Computed values

Task: estimate the PBE result for neutral Ga on the Al site (next to 1 As and 3 Sb) in GaAl<sub>2</sub>As<sub>2</sub>Sb (space group P3m1) (pure-element reservoirs, 24-atom supercell) (remark: doubtful: it includes the strain energy of another functional's geometry).
Answer: ΔE<sub>f</sub> 0.1 eV

Q: What does PBEsol give for a neutral Fe vacancy in MgFeF<sub>4</sub> (space group Cmmm) (pure-element reservoirs, 24-atom supercell) (remark: doubtful)?
A: The ΔE<sub>f</sub> is 0.3 eV.

Task: estimate the PET-OMat-S (machine-learned potential) result for neutral Cd on the Te site in Cd<sub>3</sub>ZnS<sub>2</sub>Te<sub>2</sub> (space group Cmm2) (pure-element reservoirs, 32-atom supercell).
Answer: ΔE<sub>f</sub> 2.0 eV

Q: What does MACE-MPA-0 (machine-learned potential) give for neutral S on the W site (next to 3 S and 3 Se) in W<sub>2</sub>SSe<sub>3</sub> (space group P3m1) (pure-element reservoirs, 24-atom supercell) (remark: doubtful: it includes the strain energy of another functional's geometry)?
A: The ΔE<sub>f</sub> is 5.2 eV.

Task: estimate the MACE-MPA-0 (machine-learned potential) result for a neutral Te vacancy in rock-salt PbTe (space group Fm-3m) (32-atom cell, Te-rich) (remark: doubtful).
Answer: ΔE<sub>f</sub> 1.7 eV

Q: What does PBE give for a neutral Pb vacancy (next to 4 Ge) in GePb2 (space group I-4m2) (30-atom cell, Pb-rich)?
A: The ΔE<sub>f</sub> is 1.1 eV.

Q: What does PBEsol give for neutral Al on the Ga site in In<sub>2</sub>GaAlN<sub>4</sub> (space group P3m1) (pure-element reservoirs, 32-atom supercell) (remark: doubtful: it includes the strain energy of another functional's geometry)?
A: The ΔE<sub>f</sub> is -1.6 eV.

Q: What does PET-OMAD-S (machine-learned potential) give for a neutral C vacancy (next to 4 Hf and 2 Zr) in Hf<sub>5</sub>ZrC<sub>6</sub> (space group C2/m) (pure-element reservoirs, 24-atom supercell)?
A: The ΔE<sub>f</sub> is 1.5 eV.

Task: estimate the PBE+D4 result for a neutral Si vacancy in α-cristobalite SiO<sub>2</sub> (24-atom simulation cell, O-rich chemical potentials) (remark: doubtful: it includes the strain energy of another functional's geometry).
Answer: ΔE<sub>f</sub> 7.1 eV

Task: estimate the SevenNet-l3i5 (machine-learned potential) result for neutral Ge on the Si site (site 1 of 5) in SiGe (space group P1) (30-atom simulation cell, Si-rich chemical potentials).
Answer: ΔE<sub>f</sub> 0.0 eV

Q: What does WC give for a neutral N interstitial in Mo2AlC MAX phase (space group P63/mmc) (32-atom cell, from the pure elements) (remark: doubtful: it includes the strain energy of another functional's geometry)?
A: The ΔE<sub>f</sub> is -1.5 eV.

Q: What does SevenNet-0 (machine-learned potential) give for a neutral Sb vacancy in Pb<sub>4</sub>Ti<sub>2</sub>Sb<sub>2</sub>O<sub>13</sub> (space group Imm2) (pure-element reservoirs, 42-atom supercell)?
A: The ΔE<sub>f</sub> is 9.0 eV.

Q: What does LDA give for a neutral Hg interstitial in beta-HgS (space group F-43m) (32-atom cell, Hg-rich) (remark: doubtful: it includes the strain energy of another functional's geometry)?
A: The ΔE<sub>f</sub> is 2.6 eV.

Q: What does PET-OMat-S (machine-learned potential) give for a neutral Ru self-interstitial in fcc Ru (pure-element reservoirs, 27-atom supercell)?
A: The ΔE<sub>f</sub> is 7.1 eV.

Q: What does r2SCAN give for a neutral Ge vacancy (4-fold site) in SnSi<sub>4</sub>C<sub>3</sub>Ge<sub>2</sub> (space group P3m1) (pure-element reservoirs, 30-atom supercell) (remark: doubtful)?
A: The ΔE<sub>f</sub> is 0.6 eV.

Q: What does PBEsol give for a neutral La vacancy in LaAgSb<sub>2</sub> (space group P4/nmm) (pure-element reservoirs, 32-atom supercell)?
A: The ΔE<sub>f</sub> is 4.8 eV.

Task: estimate the PET-MAD-S 1.6 (machine-learned potential) result for the neutral N interstitial in Pd<sub>6</sub>GeSi<sub>2</sub> (space group P3) (pure-element reservoirs, 27-atom supercell).
Answer: ΔE<sub>f</sub> 1.8 eV

Task: estimate the PET-OMat-S (machine-learned potential) result for a neutral Zn vacancy in ZnO (space group I4/mmm) (32-atom supercell at -0.8% equibiaxial strain parallel to (001), Zn-rich growth conditions).
Answer: ΔE<sub>f</sub> 3.3 eV

Task: estimate the PBE result for a neutral Si vacancy in tetragonal SiS<sub>2</sub> (24-atom simulation cell, Si-rich chemical potentials).
Answer: ΔE<sub>f</sub> 4.6 eV

Q: What does PET-OMat-S (machine-learned potential) give for a neutral N vacancy (site 2 of 2) in Zr<sub>4</sub>CN<sub>3</sub> (space group P4/mmm) (referenced to the elemental phases, 32 atoms per supercell, biaxial ε<sub>∥</sub> = +2.4% in (001))?
A: The ΔE<sub>f</sub> is 3.4 eV.

Task: estimate the MACE-MPA-0 (machine-learned potential) result for a neutral Cr self-interstitial in monoclinic Cr<sub>5</sub>Te<sub>8</sub> (space group C2/m) (26-atom simulation cell, Te-rich chemical potentials).
Answer: ΔE<sub>f</sub> 0.8 eV

Task: estimate the PET-OMat-S (machine-learned potential) result for a neutral Cl vacancy (site 1 of 3) in Tl<sub>5</sub>RbCl<sub>5</sub>Br (space group Pmmm) (pure-element reservoirs, 24-atom supercell).
Answer: ΔE<sub>f</sub> 3.3 eV

Task: estimate the MACE-MPA-0 (machine-learned potential) result for a neutral P vacancy (site 2 of 2) in In4P3As (space group I-42m) (32-atom cell, from the pure elements).
Answer: ΔE<sub>f</sub> 1.9 eV

Q: What does PBE+D3(BJ) give for a neutral Mo vacancy (next to 3 S and 3 Se) in WMo<sub>3</sub>S<sub>4</sub>Se<sub>4</sub> (space group P3m1) (pure-element reservoirs, 36-atom supercell)?
A: The ΔE<sub>f</sub> is 5.7 eV.

Q: What does LDA give for a neutral Pd vacancy (12-fold site) in Pt<sub>3</sub>Pd<sub>2</sub>Ni<sub>3</sub>Si<sub>4</sub> (space group Pm) (pure-element reservoirs, 24-atom supercell) (remark: doubtful: it includes the strain energy of another functional's geometry)?
A: The ΔE<sub>f</sub> is 2.1 eV.

Q: What does BLYP give for a neutral Si interstitial in SnSi3Ge4 (space group Amm2) (32-atom cell, from the pure elements) (remark: doubtful: it includes the strain energy of another functional's geometry)?
A: The ΔE<sub>f</sub> is 4.2 eV.

Task: estimate the PBEsol result for a neutral Si-on-Ge antisite (3-fold site) in SnSi5C4Ge2 (space group P3m1) (48-atom cell, from the pure elements) (remark: doubtful: it includes the strain energy of another functional's geometry).
Answer: ΔE<sub>f</sub> -0.3 eV

Task: estimate the MACE-MPA-0 (machine-learned potential) result for a neutral Zn-on-Se antisite (site 2 of 5) in Cd5ZnSSe5 (space group P3m1) (36-atom cell, from the pure elements).
Answer: ΔE<sub>f</sub> 3.0 eV

Task: estimate the r2SCAN result for a neutral Zr vacancy in cubic Laves phase ZrW<sub>2</sub> (24-atom simulation cell, W-rich chemical potentials).
Answer: ΔE<sub>f</sub> 6.3 eV

Q: What does SevenNet-l3i5 (machine-learned potential) give for a neutral N vacancy (next to 4 Ge) in Ge<sub>5</sub>SiN<sub>8</sub> (space group R-3m) (pure-element reservoirs, 28-atom supercell)?
A: The ΔE<sub>f</sub> is 2.0 eV.

Q: What does r2SCAN give for a neutral Ge-on-Sn antisite in Sn2Si5Ge7 (space group Imm2) (28-atom cell, from the pure elements)?
A: The ΔE<sub>f</sub> is -0.2 eV.

Q: What does LDA give for neutral S on the W site (next to 3 S and 3 Se) in Nb<sub>2</sub>W<sub>2</sub>S<sub>5</sub>Se<sub>3</sub> (space group P3m1) (pure-element reservoirs, 36-atom supercell) (remark: doubtful: it includes the strain energy of another functional's geometry)?
A: The ΔE<sub>f</sub> is 5.1 eV.